Task: estimate the HSE06 result for CuBiS2 (space group I-42d) (on the lattice of CuInS2).
Answer: calculated E_gap 0.46 eV
In the lab, unstrained CuBiS2 (Pnma) shows a band gap of 1.65 eV.

Task: estimate the HSE06 result for Pt5Au3 (space group R-3m, No. 166).
Answer: calculated E_gap 0.00 eV

Q: What does mBEEF give for ScBiGa2O6 (space group P-3, No. 147)?
A: The calculated E_gap is 2.97 eV.

Task: estimate the HSE06 result for BaPt4O8 (space group R-3m, No. 166) (remark: doubtful: a missing or small moment may come from starting with too little spin, or none).
Answer: calculated E_gap 0.00 eV

Task: estimate the HSE06 result for WMo5N3 (space group P3m1, No. 156) ((0001)-plane biaxial strain: +2%).
Answer: calculated E_gap 0.00 eV

Q: What does LAK give for In2AlPAs2 (space group Pm) (-1% uniaxial strain along [001])?
A: The calculated E_gap is 1.46 eV.

Task: estimate the HSE06 result for MoCo4Al5 (space group P4/mmm, No. 123) ((001)-plane biaxial strain: -2.4%).
Answer: calculated E_gap 0.00 eV

Task: estimate the rMGGAC result for CoTeCl (space group P2_1/m, No. 11).
Answer: calculated E_gap 1.13 eV

Task: estimate the r2SCAN result for Pt6GaSn (space group Fm-3m, No. 225) (at 12 GPa).
Answer: calculated E_gap 0.00 eV

Q: What does r²SCAN+D3(BJ) give for As4SeO7 (space group P-1, No. 2)?
A: The calculated E_gap is 2.77 eV.

Task: estimate the LDA result for C24H16F4I2N2 (space group P-1, No. 2).
Answer: calculated E_gap 2.98 eV

Q: What does HSE06 give for YAlGeO5 (space group Pbam, No. 55) ((010)-plane biaxial strain: +4.5%, cell clamped out of plane)?
A: The calculated E_gap is 5.28 eV.